Computed values

AlIn3N4 in #160 / GFN1-xTB (tight binding) / bulk modulus 80 GPa